{"formula": "hexagonal Sc2MgB6", "sg": "P6/mmm, no. 191", "case": "(10-10) slab, t_film = 4.7 Å", "xc": "HSEsol", "remark": "doubtful: it includes the strain energy of another functional's geometry", "surface energy σ [J m-2]": 3.48}
{"formula": "CaRh2GaSi", "sg": "I4mm", "case": "(100) surface, 8.2 Å film", "xc": "r2SCAN+D3(BJ)", "surface energy σ [J m-2]": 1.99}
{"formula": "AgInTiS3", "sg": "Cmcm", "case": "(010) surface, 15.1 Å film", "xc": "r²SCAN", "remark": "doubtful: the k-mesh, or the interpolation on it, may be too coarse", "surface energy σ [J m-2]": 0.45}
{"formula": "Hf4ZrC5", "sg": "I4/m", "case": "(110) surface, 15.5 Å film", "xc": "HSE06", "remark": "doubtful: it includes the strain energy of another functional's geometry", "surface energy σ [J m-2]": 2.85}
{"formula": "rhombohedral Sn2ZnNi4Y", "sg": "R-3m, no. 166", "case": "(11-20) slab, t_film = 4.2 Å", "xc": "HISS", "remark": "doubtful: it includes the strain energy of another functional's geometry", "surface energy σ [J m-2]": 1.42}
{"formula": "orthorhombic SnAu2SrSe4", "sg": "I222, no. 23", "case": "(100) slab, t_film = 10.2 Å", "xc": "LDA", "remark": "doubtful: it includes the strain energy of another functional's geometry", "surface energy σ [J m-2]": 0.74}
{"formula": "cubic AgLuCs2F6", "sg": "Fm-3m, no. 225", "case": "(110) slab, t_film = 9.7 Å", "xc": "r²SCAN", "surface energy σ [J m-2]": 0.34}
{"formula": "rhombohedral CuAg2Co", "sg": "R3m, no. 160", "case": "(11-20) slab, t_film = 8.1 Å", "xc": "EAM (force field)", "surface energy σ [J m-2]": 1.23}
{"formula": "orthorhombic Na2KP", "sg": "Pmmn, no. 59", "case": "(100) slab, t_film = 4.9 Å", "xc": "r2SCAN+rVV10", "surface energy σ [J m-2]": 0.45}
{"formula": "hexagonal Sn2In3RhSr3", "sg": "P-62m, no. 189", "case": "(10-10) slab, t_film = 6.7 Å", "xc": "PBEsol", "surface energy σ [J m-2]": 0.78}
{"formula": "tetragonal Ga2WHf2", "sg": "P4/mbm, no. 127", "case": "(100) slab, t_film = 3.4 Å", "xc": "r²SCAN", "surface energy σ [J m-2]": 2.46}
{"formula": "W4B3", "sg": "C2/m", "case": "(010) surface, 7.7 Å film", "xc": "WC", "remark": "doubtful: it includes the strain energy of another functional's geometry", "surface energy σ [J m-2]": 3.88}